First-principles data

Task: estimate the LAK on r2SCAN geometries result for an O atom (neighbours Ga at 1.97 Å (which has 4 O), Zn at 1.98 Å (3 O), Zn at 1.98 Å (4 O), Zn at 2.06 Å (4 O); 2.48 Å from the defect) at an O vacancy (charge +1; the missing O was bonded to 2 In, 1 Ga and 1 Zn; nearest metals In at 1.9 Å, Zn at 2.2 Å, Ga at 2.3 Å, In at 2.8 Å and Zn at 3.7 Å) in a-In–Ga–Zn–O with cation ratio In:Ga:Zn = 2:1:3 (remark: a learned potential made the glass; this form is never the stable one in HSE06).
Answer: s-projected atomic spin population (PAW sphere) 0.005 electrons and n_p↑ − n_p↓ within the atomic PAW sphere 0.047 electrons

Task: estimate the r2SCAN result for the point defect H_i in cubic yttrium oxide (charge +1, C1 symmetry, local vibrational mode: the highest of 3, mainly a stretch of O-H) (remark: rough, as the stretch pulls hard on its neighbours).
Answer: deuterium isotopic shift Δν in the harmonic approximation (D substituted for the defect H) -888.3 1/cm, harmonic isotopic frequency ratio ω_H/ω_D (D substituted for the H atom of the defect) 1.372 and harmonic wavenumber shift Δν for ¹⁸O-for-¹⁶O substitution at one oxygen atom 0.99 Å from the defect's hydrogen -11.0 1/cm

Q: What does transition-state theory on optB88-vdW//r2SCAN+rVV10 give for the reaction TaCl5 → TaCl4* + Cl* on W (110), bare (10 Pa gas pressure, 1.13 nm² cell) (remark: r2SCAN+rVV10 missed its lab check on sticking probabilities; an upper limit; no saddle was found)?
A: The log10 of the fraction of impinging molecules that react at 250 °C is 0.0.

Task: estimate the r2SCAN on r2SCAN+rVV10 geometries result for intact adsorbed ZnCl2 on bare amorphous InGaZnO4 (coverage 0.86 per nm²) (remark: one small patch, and a learned potential made the glass).
Answer: adsorption-induced vacuum level shift ΔE_vac (relative to the surface without adsorbate) -0.04 eV

Q: What does r2SCAN+rVV10 give for NaCl-type Al0.75Sc0.25N with O substituting 12.5% of the anions, charge-balanced by vacancies on 4.17% of the cation sites (0 GPa, Al34Sc12N42O6 quasirandom supercell, single configuration)?
A: The volume per cation is 18.07 Å3.

Task: estimate the r2SCAN result for the 12 O atoms (those within 4 Å of the defect) at an O vacancy holding one H (charge +1; as H on metal; the missing O was bonded to 1 In and 3 Zn; nearest metals Zn at 1.9 Å, Zn at 2.0 Å, In at 2.4 Å, Zn at 2.8 Å and Zn at 3.1 Å) in amorphous In-Zn-O with In:Zn = 1:5 (remark: not checked against measurements; a learned potential made the glass; without the cell's charged background, about 0.2 eV higher per unit of positive charge).
Answer: mean initial-state chemical shift in O 1s binding energy with respect to the same sites in the defect-free host 0.18 eV

Q: What does r2SCAN give for the point defect Ag_Mo in body-centered cubic molybdenum (remark: the same calculation in PBEsol missed its lab check)?
A: The relaxation volume is 1.2 Å3, the formation energy sensitivity to equibiaxial tensile strain in the (110) plane, ∂E_form/∂ε is -22 meV/% and the slope of defect formation energy vs. axial tensile strain, uniaxial stress in the [100] direction is -10 meV/%.

Task: estimate the HSE06 result for interstitial Ir in α-quartz SiO2 (space group P3221) (net spin 1 μB at charge 0 and 0 μB at charge -1) (remark: such values missed their lab check).
Answer: emission FWHM at 0 K for electron capture in charge state 0 0.53 eV and PL FWHM (0 K, hole capture, initial charge -1) 0.54 eV

Q: What does PBEsol give for migration of the Ga interstitial in 4H-silicon carbide (path: the lowest for long-range travel within one plane, charge +3) (remark: a rival form or path lies close; not checked against measurements)?
A: The migration volume (positive if pressure raises the barrier) is 1.6 Å3, the biaxial strain sensitivity of the activation energy for migration, (001) plane, tension positive is 79 meV/%, the minimum strain derivative of the migration barrier over orientations, uniaxial stress along [100] (tensile strain positive) is 3 meV/% and the upper limit over orientations of the slope of hopping barrier versus tensile strain, uniaxial loading along [100] is 59 meV/%.

Task: estimate the transition-state theory on r2SCAN+rVV10 result for the etch step (*N)2SiF2 + CF4(g) → (*N)SiF3 + *N(CF3) (CF4 breaking the Si-N back bond; once the site has reacted with 1 HF) on amorphous Si3N4 with 4.3 F and 4.3 NH per nm² (at the Si that starts bonded to F at 1.58, F at 1.58, N at 1.72 and N at 1.74 Å, whose 1.72 Å bond breaks, 1.16 nm² cell) (remark: this method missed its lab check on barriers; its edge-sharing tetrahedra may be unusually reactive; one patch of a glass that a learned potential made; one site of one small amorphous model; the surface is metastable, as it has a lower form).
Answer: log10 of the elementary-step rate per free surface site in s⁻¹ from the gas at p = 1 Torr and T = 25 °C -52.4, log10 of the elementary-step rate per free surface site in s⁻¹ from the gas at p = 1 Torr and T = 250 °C -29.1, log10 of the elementary-step rate per free surface site in s⁻¹ from the gas at p = 1 Torr and T = 600 °C -16.5, log10 of the forward rate constant (s⁻¹) at 25 °C, starting from the adsorbed reactant -47.4, log10 of the forward rate constant (s⁻¹) at 250 °C, starting from the adsorbed reactant -22.1 and log10 of the forward rate constant (s⁻¹) at 600 °C, starting from the adsorbed reactant -8.7

Q: What does optB86b-vdW give for a 5-layer stack of MoS2 in AbA BcB CbC BaB AcA stacking (atomic planes listed from the bottom, A/B/C for anions and a/b/c for cations) (remark: not checked against measurements)?
A: The E_VBM − E_vac (top side) is -5.590 eV and the E_CBM w.r.t. the vacuum above the top surface is -4.638 eV.

Q: What does DD-r2SCAN give for the point defect Sr_Hf in monoclinic hafnium oxide (net magnetization 2 μB (q = +2), 1 μB (q = +1), metastable geometry for q = +1)?
A: The total mass-weighted distortion ΔQ (+2/+1) is 3.06 amu^½ Å and the largest atom displacement on changing charge state, +2/+1 is 0.30 Å.

Q: What does rev-vdW-DF2 on r2SCAN+rVV10 geometries give for one Ne atom in BPSG with an atomic ratio B:P:Si = 3:2:14 (modeled as Si28B6P4O75) (at one cell's bottleneck, in a ring of 5 Si, 3 B, 1 P and 9 O atoms, centred 1.92 Å from the nearest atom of the undisturbed glass, closest contact Ne to B 2.30 Å) (remark: not checked against measurements; the glass is a bond-switching model; the top is approximate, as no saddle converged)?
A: The E_TS − E_gas for permeation (TS: highest point of the easiest path through the glass, gas: free-gas reference state) is 0.71 eV and the energy barrier for diffusion along the easiest path through the glass (highest point minus lowest-energy site) is 0.83 eV.

Task: estimate the transition-state theory on rev-vdW-DF2//r2SCAN+rVV10 result for the reaction [C4H8O3P]H* + RuO4 → [C4H8O3P]ORuO2(OH)* at a full inhibitor layer of butylphosphonic acid (bound by BuPO3H2 → PC4H10O3* + ½ H2; 5.7 per nm²) on bare Ru(0001) (1.57 nm² cell, gas at 10 Pa) (remark: not checked against measurements; each molecule is taken to wait as the bound ion; the reference layer relaxed to a lower form; with estimated vibrations).
Answer: common logarithm of the rate coefficient for the reverse process (per second) at 250 °C -3.5 and log10 of the fraction of impinging molecules that react at 250 °C -8.4

Task: estimate the RPBE//r2SCAN+rVV10 result for the removal of one surface atom as AlO(g) on initially bare Al(110), after adsorbing 4.4 O per nm² (0.90 nm² cell) (remark: not checked against measurements; a rebuilt layer, which a real surface needn't reach; an upper bound).
Answer: lowest removal energy found among the sites, with any ligands supplied by the surface 5.15 eV

Q: What does r2SCAN+rVV10 give for wurtzite AlN with Sc on 25% of the cation sites, with the dopants confined to every second basal plane (stress-free, Al36Sc12N48 cell)?
A: The cell length a is 3.213 Å and the lattice constant c is 5.046 Å.

Q: What does r2SCAN+rVV10//rev-vdW-DF2 give for *CoCl2 → *CoCl + *Cl over Co(0001) (remark: this method puts whole depositions too far uphill)?
A: The ΔE of reaction with adsorbates at infinite separation is -0.18 eV.

Q: What does scalar-relativistic LDA give for the Cs + W system (two neutral atoms in free space) (lowest-lying state found, unrestricted orbitals) (remark: unlike r2SCAN's)?
A: The number of unpaired electrons (n_α − n_β) at r = 1.3 Å is 1 and the number of unpaired electrons (n_α − n_β) at r = 2 Å is 3.

Task: estimate the RPBE//rev-vdW-DF2 result for a layer of CHC adsorbed on the (001) face of beta-Mo2N terminated by both molybdenum and nitrogen (surface cell area 1.08 nm²) (remark: not checked against measurements).
Answer: average formation energy per adsorbate at a coverage of 9.3 nm⁻², relative to gas-phase CH4 and H2 3.83 eV

Q: What does r2SCAN+rVV10 give for SiH(NMe2)3 adsorbed on bare Ir(111) (0.98 intact molecules per nm²) (remark: at best metastable, as a reacted form is lower in r2SCAN+rVV10)?
A: The surface distortion energy is 0.07 eV, the adsorbate contribution to the deformation energy is 0.45 eV, the ΔE_int of the deformed adsorbate and slab is -2.42 eV and the nonlocal correlation contribution to the adsorption energy (dispersion) is -0.90 eV.

Q: What does ωB97M-V/SMD//B3LYP-D4 give for the fourth transition state in the aqueous cleavage of the B-N bond of B(OH)2-NHB(NH2)2 (a cluster model of boron nitride) by F⁻ (3 further explicit waters, etchant at 1 mol/L, associative path; at this point: B-N breaks)?
A: The B-N Wiberg bond order (bond to the leaving group) is 0.28, the IAO charge on the central B atom is 0.90 e and the partial charge on the leaving nitrogen from intrinsic atomic orbital analysis is -0.78 e.

Task: estimate the PBEsol on r2SCAN geometries result for the model's 39 N atoms bonded to six Ta in the electrode in a stack of TaN(001)–amorphous Al2O3–TaN(001) junction (remark: atoms' shifts narrowly missed their lab check; one small model of the interface; the stack has a lower, rebuilt form).
Answer: average initial-state N 1s core-electron binding energy shift (ΔCEBE) from the mean line in the electrode interior 0.10 eV, lowest N 1s binding energy shift in the initial-state approximation, relative to the average binding energy in the electrode interior -0.54 eV and maximum N 1s initial-state CLS with respect to the average line position in the electrode interior 0.41 eV

Q: What does PW6B95-D3(BJ)//ωB97X-D3(BJ) give for the gas-phase ligand exchange Ta((CH3)3CN)(N(CH3)2)3 + AlH3 → TaH((CH3)3CN)(N(CH3)2)2 + AlH2(N(CH3)2) (remark: not checked against measurements)?
A: The H(TS) − ΣH(isolated starting reactants) at 298 K for step 2 of 2 on the singlet path is -124.6 kJ mol⁻¹.

Task: estimate the PBEsol ΔSCF on r2SCAN+rVV10 geometries result for a Cl atom (in Cl3MoO; bonded to Mo; Cl-Mo 2.29 Å) of reacted MoOCl4 (split into Cl3MoO (on O and Ti) and Cl (on Ti)) on clean (101) face of TiO2 in the anatase structure (adsorbed at a surface density of 0.86 × 10¹⁴ per cm²) (remark: not checked against measurements; other products may be lower).
Answer: Cl 2p3/2 binding energy shift relative to Cl bonded to Mo in gas-phase MoOCl4 -1.66 eV